Relaxed structures from a DFT study of the etch step (*CH2)SiF3 + HF(g) → *CH3 + SiF4(g) (HF breaking the last Si-C back bond) on α-cristobalite SiO2(101) with 4.9 single silanols per nm²

They can include metastable forms, forms that only their symmetry keeps from distorting, and reference structures, such as a clean host or a free molecule. Many lattices were held, and may come from another functional. Learned potentials proposed many of the starting structures, and made any amorphous part.

A slab (1 C, 4 F, 18 H, 63 O and 33 Si atoms), relaxed in r2SCAN+rVV10 with the first 40 atoms held:
119
Lattice="12.8567 0 0 -2.0524 12.6918 0 0 0 25" pbc="T T F"
H 7.08 2.814 6
H 3.353 5.987 6
H -0.375 9.16 6
H 8.755 12.333 6
H 1.73 0.184 6.474
H 10.859 3.357 6.474
H 7.132 6.53 6.474
H 3.405 9.703 6.474
O 5.86 1.102 7.332
O 2.133 4.275 7.332
O 11.262 7.448 7.332
O 7.535 10.621 7.332
Si 6.589 2.542 7.355
Si 2.862 5.715 7.355
Si -0.866 8.888 7.355
Si 8.264 12.061 7.355
Si 2.254 0.295 7.843
O 9.267 0.518 7.774
Si 11.383 3.467 7.843
O 5.539 3.691 7.774
Si 7.656 6.64 7.843
O 1.812 6.864 7.774
Si 3.929 9.813 7.843
O 10.941 10.037 7.774
O 0 2.816 7.898
O 9.129 5.989 7.898
O 5.402 9.162 7.898
O 1.675 12.335 7.898
Si 5.232 0.017 8.345
O 2.383 1.84 8.29
Si 1.505 3.19 8.345
O 11.512 5.013 8.29
Si 10.634 6.363 8.345
O 7.785 8.186 8.29
Si 6.907 9.536 8.345
O 4.058 11.358 8.29
O 7.806 2.577 8.414
O 4.078 5.75 8.414
O 0.351 8.923 8.414
O 9.481 12.096 8.414
Si 9.111 1.723 8.846
Si 1.648 8.062 8.848
O 10.409 2.682 8.864
Si 5.379 4.892 8.852
O 6.679 5.852 8.865
O 2.952 9.019 8.868
Si 10.779 11.237 8.854
O -0.772 12.19 8.867
O 5.235 0.622 9.845
O 1.537 3.848 9.815
O 10.671 7.021 9.815
O 6.891 10.174 9.834
O 8.954 1.146 10.344
O 1.442 7.439 10.323
O 10.561 10.663 10.348
O 5.203 4.311 10.351
O 0.161 2.135 11.233
O 9.187 5.369 11.2
Si 9.991 6.773 11.249
Si 4.602 0.428 11.319
Si 0.885 3.583 11.261
O 5.459 8.552 11.316
Si 6.261 9.964 11.303
O 1.735 11.724 11.374
O 3.611 1.663 11.64
O -0.174 4.757 11.598
O 8.977 7.982 11.583
O 5.265 11.171 11.697
Si 9.47 1.4 11.858
Si 5.703 4.525 11.878
Si 1.925 7.648 11.852
Si 11.084 10.84 11.873
O -0.31 10.185 12.04
O 10.93 0.77 12.117
O 7.172 3.911 12.122
O 3.399 7.019 12.08
O 9.593 2.972 12.205
O 5.826 6.103 12.228
O 2.076 9.216 12.19
Si 8.716 4.318 12.348
O -1.625 12.399 12.27
O 5.791 0.469 12.419
Si 12.485 1.106 12.376
O 2.051 3.654 12.379
O 11.145 6.766 12.383
Si 4.927 7.43 12.35
O 7.448 9.97 12.401
Si 1.221 10.574 12.394
Si -0.399 5.889 12.738
Si 8.758 9.087 12.748
O 8.411 0.661 12.818
Si 3.366 2.798 12.775
O 0.882 6.878 12.818
O 10.04 10.068 12.845
Si 5.089 12.35 12.81
O 4.654 3.779 12.854
O -0.143 1.794 13.834
O 8.939 5.008 13.807
O 5.035 8.024 13.886
O 1.435 11.105 13.909
H 0.761 1.75 14.182
O 2.979 2.148 14.208
H 9.838 4.947 14.164
O -0.759 5.182 14.16
H 5.928 8.133 14.245
O 8.387 8.35 14.153
H -0.353 4.328 14.35
H 8.752 7.469 14.305
H 1.784 10.44 14.52
C 4.939 11.702 14.53
H 4.194 10.899 14.572
H 3.614 1.583 14.666
H 3.785 8.628 14.699
H 5.907 11.272 14.818
F 3.037 9.037 15.136
F 5.017 0.723 15.591
F 7.405 1.548 15.72
Si 6.522 0.245 15.782
F 4.561 12.378 17.251

A slab (1 C, 4 F, 18 H, 63 O and 33 Si atoms), relaxed in r2SCAN+rVV10 with the first 40 atoms held:
119
Lattice="12.8567 0 0 -2.0524 12.6918 0 0 0 25" pbc="T T F"
H 7.08 2.814 6
H 3.353 5.987 6
H -0.375 9.16 6
H 8.755 12.333 6
H 1.73 0.184 6.474
H 10.859 3.357 6.474
H 7.132 6.53 6.474
H 3.405 9.703 6.474
O 5.86 1.102 7.332
O 2.133 4.275 7.332
O 11.262 7.448 7.332
O 7.535 10.621 7.332
Si 6.589 2.542 7.355
Si 2.862 5.715 7.355
Si -0.866 8.888 7.355
Si 8.264 12.061 7.355
Si 2.254 0.295 7.843
O 9.267 0.518 7.774
Si 11.383 3.467 7.843
O 5.539 3.691 7.774
Si 7.656 6.64 7.843
O 1.812 6.864 7.774
Si 3.929 9.813 7.843
O 10.941 10.037 7.774
O 0 2.816 7.898
O 9.129 5.989 7.898
O 5.402 9.162 7.898
O 1.675 12.335 7.898
Si 5.232 0.017 8.345
O 2.383 1.84 8.29
Si 1.505 3.19 8.345
O 11.512 5.013 8.29
Si 10.634 6.363 8.345
O 7.785 8.186 8.29
Si 6.907 9.536 8.345
O 4.058 11.358 8.29
O 7.806 2.577 8.414
O 4.078 5.75 8.414
O 0.351 8.923 8.414
O 9.481 12.096 8.414
Si 9.11 1.721 8.85
Si 10.776 11.238 8.849
O 10.409 2.68 8.863
Si 5.379 4.891 8.851
O 6.68 5.849 8.865
Si 1.65 8.064 8.852
O 2.952 9.021 8.867
O -0.772 12.188 8.868
O 5.244 0.618 9.848
O 1.54 3.843 9.817
O 10.673 7.022 9.814
O 6.906 10.172 9.83
O 8.951 1.148 10.349
O 5.197 4.298 10.344
O 1.449 7.484 10.348
O 10.532 10.663 10.338
O 0.153 2.127 11.228
O 9.198 5.36 11.195
Si 9.994 6.768 11.249
Si 4.62 0.411 11.322
Si 0.883 3.572 11.258
O 5.455 8.554 11.3
Si 6.259 9.961 11.293
O 1.749 11.703 11.357
O 3.615 1.638 11.643
O -0.171 4.75 11.593
O 8.978 7.972 11.589
O 5.279 11.188 11.655
Si 9.45 1.392 11.871
Si 5.697 4.534 11.867
Si 1.934 7.661 11.882
Si 11.059 10.834 11.857
O -0.334 10.168 11.99
O 10.916 0.766 12.13
O 7.167 3.913 12.113
O 3.409 7.049 12.098
O 9.583 2.965 12.218
O 5.819 6.106 12.201
Si 8.71 4.316 12.341
O 2.037 9.221 12.299
O -1.635 12.391 12.263
O 5.784 0.437 12.443
Si 12.473 1.099 12.37
O 2.047 3.632 12.379
O 11.154 6.762 12.379
Si 4.945 7.454 12.383
O 7.446 9.963 12.397
Si 1.178 10.587 12.375
Si -0.394 5.88 12.734
O 8.391 0.661 12.836
Si 3.373 2.788 12.76
O 4.651 3.775 12.844
O 0.888 6.863 12.829
Si 8.75 9.08 12.75
O 10.033 10.065 12.845
Si 5.09 12.311 12.827
O -0.138 1.784 13.831
O 8.929 5.013 13.802
O 5.093 8.033 13.89
O 1.295 11.229 13.87
H 0.78 1.769 14.144
H 9.835 4.968 14.145
O 2.991 2.133 14.2
O -0.757 5.16 14.151
H 5.994 8.161 14.216
O 8.412 8.346 14.164
H -0.392 4.28 14.306
H 8.711 7.435 14.273
C 4.97 11.547 14.492
H 3.585 1.474 14.574
H 1.273 10.605 14.601
H 4.106 10.883 14.563
H 5.869 10.956 14.688
H 4.902 12.32 15.262
F 4.556 0.503 16.017
F 1.988 10.768 16.636
Si 2.225 12.208 17.201
F 0.949 12.674 17.964
F 3.453 12.198 18.159

A slab (1 C, 4 F, 18 H, 63 O and 33 Si atoms), relaxed in r2SCAN+rVV10 with the first 40 atoms held:
119
Lattice="12.8567 0 0 -2.0524 12.6918 0 0 0 25" pbc="T T F"
H 7.08 2.814 6
H 3.353 5.987 6
H -0.375 9.16 6
H 8.755 12.333 6
H 1.73 0.184 6.474
H 10.859 3.357 6.474
H 7.132 6.53 6.474
H 3.405 9.703 6.474
O 5.86 1.102 7.332
O 2.133 4.275 7.332
O 11.262 7.448 7.332
O 7.535 10.621 7.332
Si 6.589 2.542 7.355
Si 2.862 5.715 7.355
Si -0.866 8.888 7.355
Si 8.264 12.061 7.355
Si 2.254 0.295 7.843
O 9.267 0.518 7.774
Si 11.383 3.467 7.843
O 5.539 3.691 7.774
Si 7.656 6.64 7.843
O 1.812 6.864 7.774
Si 3.929 9.813 7.843
O 10.941 10.037 7.774
O 0 2.816 7.898
O 9.129 5.989 7.898
O 5.402 9.162 7.898
O 1.675 12.335 7.898
Si 5.232 0.017 8.345
O 2.383 1.84 8.29
Si 1.505 3.19 8.345
O 11.512 5.013 8.29
Si 10.634 6.363 8.345
O 7.785 8.186 8.29
Si 6.907 9.536 8.345
O 4.058 11.358 8.29
O 7.806 2.577 8.414
O 4.078 5.75 8.414
O 0.351 8.923 8.414
O 9.481 12.096 8.414
Si 9.111 1.723 8.846
Si 1.648 8.062 8.848
O 10.409 2.681 8.863
Si 5.379 4.892 8.853
O 6.678 5.852 8.865
O 2.953 9.018 8.869
Si 10.779 11.237 8.853
O -0.772 12.19 8.866
O 5.236 0.623 9.844
O 1.538 3.849 9.814
O 10.671 7.022 9.815
O 6.89 10.172 9.834
O 8.955 1.146 10.343
O 1.442 7.442 10.324
O 10.56 10.662 10.347
O 5.203 4.313 10.352
O 0.162 2.136 11.23
O 9.183 5.373 11.199
Si 9.99 6.774 11.249
Si 4.602 0.428 11.317
Si 0.886 3.584 11.26
O 5.458 8.554 11.323
Si 6.262 9.965 11.304
O 1.737 11.722 11.368
O 3.609 1.661 11.638
O -0.172 4.758 11.596
O 8.979 7.986 11.584
O 5.266 11.174 11.696
Si 9.472 1.404 11.857
Si 5.701 4.526 11.88
Si 1.924 7.649 11.853
Si 11.085 10.84 11.871
O -0.309 10.185 12.035
O 10.931 0.773 12.117
O 7.172 3.913 12.122
O 3.398 7.02 12.081
O 9.594 2.976 12.2
O 5.823 6.103 12.233
O 2.077 9.216 12.193
Si 8.715 4.321 12.347
O -1.624 12.399 12.265
O 5.79 0.471 12.417
Si 12.487 1.107 12.374
O 2.052 3.654 12.377
O 11.145 6.765 12.382
Si 4.925 7.432 12.356
O 7.45 9.973 12.401
Si 1.221 10.575 12.391
Si -0.399 5.888 12.738
Si 8.759 9.089 12.75
O 8.412 0.665 12.817
Si 3.365 2.795 12.774
O 0.881 6.878 12.819
O 10.042 10.069 12.845
Si 5.09 12.354 12.808
O 4.653 3.775 12.854
O -0.136 1.794 13.831
O 8.942 5.009 13.807
O 5.03 8.025 13.892
O 1.431 11.113 13.904
H 0.769 1.749 14.179
O 2.973 2.141 14.204
H 9.842 4.947 14.161
O -0.758 5.177 14.158
O 8.389 8.354 14.155
H -0.356 4.321 14.344
H 8.757 7.475 14.309
H 5.922 8.136 14.252
H 1.783 10.457 14.521
C 4.941 11.715 14.531
H 4.215 10.896 14.578
H 3.597 1.558 14.657
H 3.781 8.637 14.706
H 5.917 11.314 14.834
F 3.038 9.052 15.145
F 4.944 0.637 15.608
F 7.27 1.628 15.613
Si 6.485 0.27 15.756
F 4.618 12.465 17.238

A slab (1 C, 4 F, 18 H, 63 O and 33 Si atoms), relaxed in r2SCAN+rVV10 with the first 40 atoms held:
119
Lattice="12.8567 0 0 -2.0524 12.6918 0 0 0 25" pbc="T T F"
H 7.08 2.814 6
H 3.353 5.987 6
H -0.375 9.16 6
H 8.755 12.333 6
H 1.73 0.184 6.474
H 10.859 3.357 6.474
H 7.132 6.53 6.474
H 3.405 9.703 6.474
O 5.86 1.102 7.332
O 2.133 4.275 7.332
O 11.262 7.448 7.332
O 7.535 10.621 7.332
Si 6.589 2.542 7.355
Si 2.862 5.715 7.355
Si -0.866 8.888 7.355
Si 8.264 12.061 7.355
Si 2.254 0.295 7.843
O 9.267 0.518 7.774
Si 11.383 3.467 7.843
O 5.539 3.691 7.774
Si 7.656 6.64 7.843
O 1.812 6.864 7.774
Si 3.929 9.813 7.843
O 10.941 10.037 7.774
O 0 2.816 7.898
O 9.129 5.989 7.898
O 5.402 9.162 7.898
O 1.675 12.335 7.898
Si 5.232 0.017 8.345
O 2.383 1.84 8.29
Si 1.505 3.19 8.345
O 11.512 5.013 8.29
Si 10.634 6.363 8.345
O 7.785 8.186 8.29
Si 6.907 9.536 8.345
O 4.058 11.358 8.29
O 7.806 2.577 8.414
O 4.078 5.75 8.414
O 0.351 8.923 8.414
O 9.481 12.096 8.414
Si 9.111 1.723 8.844
Si 1.648 8.062 8.849
O 10.409 2.681 8.863
Si 5.379 4.892 8.852
O 6.678 5.852 8.865
O 2.953 9.018 8.869
Si 10.779 11.237 8.856
O -0.772 12.191 8.865
O 5.255 0.618 9.845
O 1.538 3.842 9.818
O 10.665 7.024 9.815
O 6.885 10.172 9.832
O 8.945 1.147 10.338
O 1.436 7.449 10.328
O 5.198 4.314 10.351
O 10.57 10.672 10.355
O 0.138 2.14 11.23
O 9.161 5.391 11.199
Si 4.603 0.413 11.306
Si 0.877 3.581 11.262
Si 9.98 6.787 11.25
O 5.433 8.562 11.319
Si 6.248 9.968 11.299
O 1.721 11.716 11.337
O 3.608 1.652 11.606
O -0.172 4.763 11.594
O 8.979 8.004 11.589
O 5.263 11.189 11.682
Si 9.449 1.419 11.852
Si 5.687 4.529 11.882
Si 1.909 7.656 11.86
Si 11.07 10.855 11.889
O 10.902 0.779 12.119
O 7.158 3.921 12.13
O 3.382 7.029 12.091
O -0.321 10.211 12.08
O 9.584 2.992 12.184
O 5.802 6.106 12.236
O 2.058 9.224 12.203
Si 8.703 4.334 12.345
O -1.646 12.417 12.283
O 5.757 0.44 12.442
Si 12.454 1.119 12.378
O 2.042 3.635 12.385
O 11.136 6.765 12.382
Si 4.911 7.439 12.358
O 7.428 9.968 12.397
Si 1.218 10.592 12.392
Si 3.361 2.773 12.749
Si -0.409 5.888 12.739
O 8.367 0.704 12.808
O 4.635 3.768 12.846
O 0.866 6.884 12.823
Si 8.743 9.102 12.761
Si 5.079 12.346 12.817
O 10.025 10.082 12.852
O -0.179 1.826 13.83
O 8.932 5.012 13.809
O 5.023 8.034 13.893
O 1.475 11.165 13.89
H 0.718 1.766 14.191
O 2.997 2.063 14.17
H 9.832 4.949 14.163
O -0.767 5.167 14.154
O 8.366 8.355 14.157
H -0.403 4.287 14.312
H 8.754 7.488 14.322
H 5.916 8.107 14.264
H 3.473 1.262 14.412
H 1.884 10.523 14.491
H 4.854 10.579 14.503
C 5.017 11.661 14.532
H 3.737 8.641 14.705
F 7.842 11.587 14.832
F 2.989 9.06 15.127
H 4.149 12.078 15.059
Si 6.5 12.025 15.537
F 8.663 0.872 15.859
F 6.453 11.267 16.92

A slab (1 C, 4 F, 18 H, 63 O and 33 Si atoms), relaxed in r2SCAN+rVV10 with the first 40 atoms held:
119
Lattice="12.8567 0 0 -2.0524 12.6918 0 0 0 25" pbc="T T F"
H 7.08 2.814 6
H 3.353 5.987 6
H -0.375 9.16 6
H 8.755 12.333 6
H 1.73 0.184 6.474
H 10.859 3.357 6.474
H 7.132 6.53 6.474
H 3.405 9.703 6.474
O 5.86 1.102 7.332
O 2.133 4.275 7.332
O 11.262 7.448 7.332
O 7.535 10.621 7.332
Si 6.589 2.542 7.355
Si 2.862 5.715 7.355
Si -0.866 8.888 7.355
Si 8.264 12.061 7.355
Si 2.254 0.295 7.843
O 9.267 0.518 7.774
Si 11.383 3.467 7.843
O 5.539 3.691 7.774
Si 7.656 6.64 7.843
O 1.812 6.864 7.774
Si 3.929 9.813 7.843
O 10.941 10.037 7.774
O 0 2.816 7.898
O 9.129 5.989 7.898
O 5.402 9.162 7.898
O 1.675 12.335 7.898
Si 5.232 0.017 8.345
O 2.383 1.84 8.29
Si 1.505 3.19 8.345
O 11.512 5.013 8.29
Si 10.634 6.363 8.345
O 7.785 8.186 8.29
Si 6.907 9.536 8.345
O 4.058 11.358 8.29
O 7.806 2.577 8.414
O 4.078 5.75 8.414
O 0.351 8.923 8.414
O 9.481 12.096 8.414
Si 9.109 1.721 8.848
Si 5.379 4.89 8.849
O 10.409 2.679 8.864
O 6.678 5.851 8.866
Si 1.652 8.065 8.858
O 2.955 9.022 8.866
Si 10.776 11.238 8.851
O -0.772 12.188 8.868
O 5.252 0.636 9.836
O 1.532 3.83 9.825
O 10.667 7.018 9.816
O 6.896 10.182 9.828
O 8.938 1.142 10.343
O 5.199 4.28 10.335
O 10.527 10.673 10.343
O 1.48 7.492 10.36
O 0.127 2.125 11.24
O 9.199 5.349 11.203
Si 4.597 0.409 11.291
Si 0.874 3.564 11.27
Si 9.991 6.76 11.252
O 5.467 8.544 11.292
Si 6.255 9.962 11.289
O 1.74 11.696 11.297
O 3.588 1.631 11.614
O -0.162 4.754 11.613
O 8.968 7.963 11.589
O 5.251 11.164 11.673
Si 9.441 1.377 11.865
Si 5.702 4.505 11.857
Si 1.937 7.693 11.906
Si 11.06 10.832 11.862
O -0.33 10.181 11.984
O 10.901 0.734 12.112
O 7.172 3.896 12.111
O 9.583 2.946 12.22
O 5.817 6.083 12.178
O 3.414 7.081 12.158
Si 8.715 4.301 12.349
O 2.048 9.256 12.294
O -1.639 12.389 12.286
O 5.759 0.442 12.419
Si 12.449 1.09 12.376
O 2.035 3.593 12.398
O 11.15 6.766 12.379
Si 4.968 7.437 12.362
O 7.443 9.971 12.388
Si 1.18 10.611 12.375
Si -0.392 5.895 12.746
Si 8.742 9.079 12.742
O 8.377 0.638 12.822
Si 3.374 2.763 12.758
O 4.652 3.751 12.833
O 0.887 6.88 12.829
O 10.032 10.051 12.842
Si 5.059 12.317 12.81
O -0.199 1.776 13.84
O 8.932 4.994 13.807
O 5.22 8.004 13.88
O 1.327 11.2 13.877
O 8.347 8.35 14.147
H 0.962 12.068 14.073
H 0.692 1.737 14.212
O 3.045 2.065 14.19
H 9.83 4.936 14.167
O -0.767 5.193 14.166
H 6.144 8.095 14.166
H 8.75 7.495 14.338
H -0.346 4.354 14.379
H 4.095 10.837 14.506
C 4.869 11.618 14.502
H 3.773 1.756 14.746
H 5.816 11.144 14.793
H 4.014 8.517 14.87
F 3.284 8.897 15.337
F 4.966 0.632 15.617
Si 6.466 0.116 15.798
F 7.354 1.418 15.778
F 4.492 12.21 17.25

A slab (1 C, 4 F, 18 H, 63 O and 33 Si atoms), relaxed in r2SCAN+rVV10 with the first 40 atoms held:
119
Lattice="12.8567 0 0 -2.0524 12.6918 0 0 0 25" pbc="T T F"
H 7.08 2.814 6
H 3.353 5.987 6
H -0.375 9.16 6
H 8.755 12.333 6
H 1.73 0.184 6.474
H 10.859 3.357 6.474
H 7.132 6.53 6.474
H 3.405 9.703 6.474
O 5.86 1.102 7.332
O 2.133 4.275 7.332
O 11.262 7.448 7.332
O 7.535 10.621 7.332
Si 6.589 2.542 7.355
Si 2.862 5.715 7.355
Si -0.866 8.888 7.355
Si 8.264 12.061 7.355
Si 2.254 0.295 7.843
O 9.267 0.518 7.774
Si 11.383 3.467 7.843
O 5.539 3.691 7.774
Si 7.656 6.64 7.843
O 1.812 6.864 7.774
Si 3.929 9.813 7.843
O 10.941 10.037 7.774
O 0 2.816 7.898
O 9.129 5.989 7.898
O 5.402 9.162 7.898
O 1.675 12.335 7.898
Si 5.232 0.017 8.345
O 2.383 1.84 8.29
Si 1.505 3.19 8.345
O 11.512 5.013 8.29
Si 10.634 6.363 8.345
O 7.785 8.186 8.29
Si 6.907 9.536 8.345
O 4.058 11.358 8.29
O 7.806 2.577 8.414
O 4.078 5.75 8.414
O 0.351 8.923 8.414
O 9.481 12.096 8.414
Si 9.111 1.723 8.846
Si 1.649 8.062 8.847
O 10.409 2.681 8.863
Si 5.379 4.892 8.852
O 6.678 5.852 8.865
O 2.953 9.019 8.868
Si 10.779 11.237 8.854
O -0.772 12.19 8.867
O 5.235 0.623 9.844
O 1.537 3.85 9.814
O 10.671 7.022 9.815
O 6.891 10.173 9.834
O 8.954 1.149 10.344
O 1.444 7.44 10.323
O 10.56 10.663 10.348
O 5.202 4.313 10.352
O 0.164 2.135 11.23
O 9.185 5.37 11.199
Si 9.991 6.773 11.249
Si 4.603 0.429 11.318
Si 0.886 3.584 11.26
O 5.459 8.554 11.32
Si 6.262 9.965 11.303
O 1.738 11.724 11.372
O 3.61 1.663 11.639
O -0.174 4.757 11.597
O 8.978 7.983 11.584
O 5.266 11.174 11.693
Si 9.471 1.403 11.859
Si 5.701 4.527 11.88
Si 1.925 7.648 11.852
Si 11.084 10.84 11.872
O -0.309 10.187 12.034
O 10.931 0.773 12.115
O 7.172 3.914 12.122
O 3.399 7.02 12.082
O 9.593 2.975 12.208
O 5.825 6.105 12.231
O 2.076 9.216 12.19
Si 8.715 4.321 12.348
O -1.625 12.399 12.269
O 5.793 0.472 12.417
Si 12.486 1.107 12.374
O 2.051 3.655 12.377
O 11.145 6.765 12.382
Si 4.926 7.433 12.355
O 7.449 9.972 12.401
Si 1.221 10.575 12.392
Si -0.398 5.888 12.738
Si 8.759 9.088 12.749
O 8.413 0.661 12.818
Si 3.366 2.798 12.774
O 0.881 6.878 12.818
O 10.042 10.068 12.844
Si 5.091 12.351 12.807
O 4.653 3.778 12.854
O -0.14 1.797 13.831
O 8.939 5.014 13.806
O 5.033 8.027 13.89
O 1.433 11.108 13.907
H 0.765 1.754 14.179
O 2.975 2.146 14.205
H 9.837 4.948 14.165
O -0.757 5.179 14.159
H 5.926 8.144 14.248
O 8.389 8.351 14.154
H -0.357 4.32 14.342
H 8.748 7.468 14.302
H 1.782 10.446 14.521
C 4.94 11.704 14.527
H 4.196 10.901 14.572
H 3.606 1.573 14.662
H 3.782 8.632 14.702
H 5.909 11.278 14.819
F 3.039 9.045 15.143
F 4.999 0.693 15.602
F 7.364 1.586 15.654
Si 6.521 0.26 15.765
F 4.613 12.427 17.242
